LAK on r2SCAN geometries gives a Ga atom (bonded to 4 O; 2.75 Å from the defect) at an O vacancy with one H 2.2 Å away (charge -1; as H on metal; the missing O was bonded to 1 In, 1 Ga and 2 Zn; the metals nearest to the vacant site are Ga at 1.7 Å, Zn at 1.8 Å, Zn at 2.3 Å, In at 2.4 Å and Zn at 2.9 Å) in amorphous InGaZnO4 (cooled at 3 K/ps) (remark: such values missed their lab check; a learned potential made the glass; metals trap two of the electrons, and in HSE06 such forms are almost never as stable as charge +1) a quadrupole coupling C_Q of ⁷¹Ga of -8.4 MHz. HSE06 on r2SCAN geometries predicts that a Ga atom (bonded to 4 O; 2.83 Å from the defect) at interstitial H (charge +1; as a hydroxyl; nearest metals Ga at 2.4 Å, Ga at 2.5 Å, Ga at 2.6 Å, Ga at 2.8 Å and Ga at 3.1 Å) in amorphous In-Ga-O with In:Ga = 1:5 (remark: such values missed their lab check; a learned potential made the glass; includes a lasting rearrangement of the glass) has a quadrupole coupling C_Q of ⁷¹Ga of 17.4 MHz. LAK on r2SCAN geometries gives a Ga atom (bonded to 4 O; 3.36 Å from the defect) at interstitial H (charge -1; as H on metal; nearest metals Ga at 1.7 Å, Zn at 1.9 Å, Ga at 2.5 Å, Ga at 2.6 Å and Ga at 3.2 Å) in amorphous multicomponent oxide with In, Ga and Zn cations in a mole ratio of 1:4:1 (remark: such values missed their lab check; a learned potential made the glass; usually not the lowest form at this charge) a quadrupole coupling C_Q of ⁷¹Ga of -17.8 MHz. HSE06 on r2SCAN geometries predicts that a Ga atom (neighbours O at 1.85, 1.96, 2.03 and 2.04 Å; H at 1.75 Å; nearest metal Ga at 2.94 Å; 1.75 Å from the defect) at an O vacancy holding two H (charge +2; as one H on metal and a hydroxyl; the missing O was bonded to 1 In and 2 Ga; nearest metals Ga at 1.9 Å, In at 2.2 Å, Ga at 2.5 Å, Ga at 2.8 Å and Ga at 3.6 Å) in amorphous In-Ga-O with In:Ga = 1:2 (remark: such values missed their lab check; a learned potential made the glass) has a quadrupole coupling C_Q of ⁷¹Ga of 22.2 MHz and a field-gradient asymmetry η of 0.76. HSE06 on r2SCAN geometries gives a Ga atom (bonded to 5 O; to 6 O without the defect; 3.96 Å from the defect) at an O vacancy (charge 0; the missing O was bonded to 2 Ga and 1 Zn; nearest metals Zn at 1.6 Å, Ga at 1.7 Å, Ga at 1.7 Å, Ga at 3.2 Å and Ga at 3.7 Å) in amorphous Ga-Zn-O with Ga:Zn = 5:1 (remark: such values missed their lab check; a learned potential made the glass) a quadrupole coupling C_Q of ⁷¹Ga of -20.6 MHz. r2SCAN gives a Ga atom (bonded to 4 O; 2.08 Å from the defect) at an O vacancy with one H 3.9 Å away (charge -1; as H on metal; the missing O was bonded to 1 In, 2 Ga and 1 Zn; the metals nearest to the vacant site are Zn at 1.5 Å, Ga at 1.8 Å, Ga at 2.1 Å, Zn at 2.6 Å and In at 3.6 Å) in amorphous multicomponent oxide with In, Ga and Zn cations in a mole ratio of 2:3:1 (remark: such values missed their lab check; a learned potential made the glass; metals trap two of the electrons, and in HSE06 such forms are almost never as stable as charge +1; the sign means little, as η is near 1) a quadrupole coupling C_Q of ⁷¹Ga of -25.0 MHz and a field-gradient asymmetry η of 0.94. LAK on r2SCAN geometries predicts that a Ga atom (bonded to 4 O; 2.53 Å from the defect) at interstitial H (charge -1; as a hydroxyl; nearest metals Ga at 2.2 Å, Ga at 2.5 Å, Zn at 2.6 Å, Zn at 2.6 Å and Zn at 2.9 Å) in amorphous Ga-Zn-O with Ga:Zn = 1:5 (remark: such values missed their lab check; a learned potential made the glass; it may ionize in a larger cell; metals trap two of the electrons, and in HSE06 such forms are almost never as stable as charge +1) has a quadrupole coupling C_Q of ⁷¹Ga of -18.4 MHz. HSE06 on r2SCAN geometries gives a Ga atom (bonded to 4 O; 3.21 Å from the defect) at interstitial H (charge -1; as H on metal; nearest metals Zn at 1.6 Å, Ga at 1.9 Å, Ga at 3.0 Å, Ga at 3.1 Å and Ga at 3.2 Å) in amorphous multicomponent oxide with In, Ga and Zn cations in a mole ratio of 1:2:1 (remark: such values missed their lab check; a learned potential made the glass; usually not the lowest form at this charge) a quadrupole coupling C_Q of ⁷¹Ga of -10.4 MHz. HSE06 on r2SCAN geometries predicts that a Ga atom (bonded to 4 O; 2.90 Å from the defect) at interstitial H (charge +1; as a hydroxyl; nearest metals Zn at 2.4 Å, Ga at 2.5 Å, Ga at 2.8 Å, Ga at 2.8 Å and Ga at 2.9 Å) in amorphous Ga-Zn-O with Ga:Zn = 2:1 (remark: such values missed their lab check; a learned potential made the glass; includes a lasting rearrangement of the glass) has a quadrupole coupling C_Q of ⁷¹Ga of 16.7 MHz. LAK on r2SCAN geometries gives a Ga atom (bonded to 4 O; 2.67 Å from the defect) at interstitial H (charge +1; as a hydroxyl; nearest metals Ga at 2.5 Å, Zn at 2.6 Å, Ga at 2.7 Å, In at 2.7 Å and In at 2.8 Å) in amorphous multicomponent oxide with In, Ga and Zn cations in a mole ratio of 1:1:2 (remark: such values missed their lab check; a learned potential made the glass; includes a lasting rearrangement of the glass) a quadrupole coupling C_Q of ⁷¹Ga of 16.2 MHz. r2SCAN gives a Ga atom (bonded to 4 O at 1.84 to 1.88 Å) in amorphous multicomponent oxide with In, Ga and Zn cations in a mole ratio of 1:3:2 (defect-free, quenched sample 8) (remark: such values missed their lab check; a learned potential made the glass) a quadrupole coupling C_Q of ⁷¹Ga of 18.4 MHz and a field-gradient asymmetry η of 0.48. HSE06 on r2SCAN geometries gives a Ga atom (bonded to 4 O; 3.43 Å from the defect) at interstitial H (charge +1; as a hydroxyl; nearest metals Ga at 2.4 Å, Ga at 2.4 Å, Ga at 2.4 Å, In at 2.8 Å and In at 2.9 Å) in amorphous In-Ga-O with In:Ga = 2:1 (remark: such values missed their lab check; a learned potential made the glass) a quadrupole coupling C_Q of ⁷¹Ga of 15.1 MHz. LAK on r2SCAN geometries gives a Ga atom (with a share of the trapped electrons; neighbours O at 1.88, 1.91 and 1.98 Å; nearest metal In at 2.63 Å; 1.59 Å from the defect) at an O vacancy holding one H (charge -1; as H on metal; the missing O was bonded to 2 In, 1 Ga and 1 Zn; nearest metals Ga at 1.6 Å, In at 2.1 Å, In at 2.2 Å, Zn at 2.9 Å and Zn at 3.0 Å) in amorphous multicomponent oxide with In, Ga and Zn cations in a mole ratio of 3:2:1 (remark: such values missed their lab check; a learned potential made the glass; it may ionize in a larger cell; metals trap two of the electrons, and in HSE06 such forms are almost never as stable as charge +1) a quadrupole coupling C_Q of ⁷¹Ga of 20.3 MHz and a field-gradient asymmetry η of 0.84. r2SCAN predicts that a Ga atom (bonded to 4 O; 3.26 Å from the defect) at interstitial H (charge -1; as H on metal; nearest metals Ga at 1.6 Å, Ga at 2.5 Å, Ga at 3.0 Å, Ga at 3.2 Å and Ga at 3.3 Å) in amorphous Ga2O3 (remark: such values missed their lab check; a learned potential made the glass; usually not the lowest form at this charge; includes a lasting rearrangement of the glass) has a quadrupole coupling C_Q of ⁷¹Ga of 5.7 MHz and a field-gradient asymmetry η of 0.52. LAK on r2SCAN geometries gives a Ga atom (bonded to 4 O; 2.29 Å from the defect) at interstitial H (charge -1; as a hydroxyl; nearest metals Ga at 2.3 Å, Zn at 2.4 Å, Zn at 2.6 Å, Zn at 2.7 Å and Zn at 3.0 Å) in amorphous Ga-Zn-O with Ga:Zn = 1:2 (remark: such values missed their lab check; a learned potential made the glass; metals trap two of the electrons, and in HSE06 such forms are almost never as stable as charge +1; includes a lasting rearrangement of the glass) a quadrupole coupling C_Q of ⁷¹Ga of 18.6 MHz. HSE06 on r2SCAN geometries predicts that a Ga atom (bonded to 4 O; 3.96 Å from the defect) at an O vacancy (charge 0; the missing O was bonded to 2 In and 1 Zn; nearest metals In at 1.7 Å, In at 1.9 Å, Zn at 2.0 Å, Zn at 2.9 Å and Ga at 3.6 Å) in amorphous multicomponent oxide with In, Ga and Zn cations in a mole ratio of 2:1:2 (remark: such values missed their lab check; a learned potential made the glass) has a quadrupole coupling C_Q of ⁷¹Ga of -17.1 MHz.